Simulation summary

Compound  Space group  System  Functional  Remark  Equilibrium activation energy for diffusion by the vacancy mechanism, relative to its most stable site [eV]
Hf  P63/mmc  dissolved Au  RPBE on r2SCAN geometries  the same calculation in r2SCAN missed its lab check on differences between solutes  2.86